First-principles data

| Crystal | Symmetry | Case | expt. | Functional | Remark | Calculated band-gap energy [eV] |
|---|---|---|---|---|---|---|
| tetragonal Ni-Cu-Al compound Ni4CuAl5 | P4/mmm | - | - | optB88-vdW | - | 0.00 |
| CaAgCuSi2 (calcium silver copper silicide) | - | (100) surface slab, ~8 Å thick | - | HISS | - | 0.00 |
| monoclinic HfSi2 (hafnium silicide) | P2_1/m | - | HfSi2 (Cmcm): band gap = 0 eV (metallic, no gap) | DFT-r2SCAN | - | 0.00 |
| In2BiTe | Cmcm | - | - | DFT-HSE06 | - | 0.00 |
| cubic Nb-Ir-Pb compound NbIrPb | F-43m | - | - | DFT-HSE06 | - | 1.39 |
| Pd8InAl2 | C2/m | (100) surface, 6.4 Å film | - | HSE12 | - | 0.00 |
| hexagonal La3PdGa3Ge2 (lanthanum palladium gallium germanide) | P-62m | (10-10) face, 18.8 Å thick | - | DFT-HSE06 | - | 0.00 |
| Sc3MoN4 | P2/c | (010) surface, 12.4 Å film | - | DFT-r2SCAN | doubtful: the gap is so narrow that the bands may be crossed or inverted | 0.03 |